First-principles data

crystal; symmetry; method; me* [mₑ]
In2GaAlAsSb3; Cm; DFT-r2SCAN; 0.04
Br4CsH2Rb; I422; DFT-PBEsol; 0.35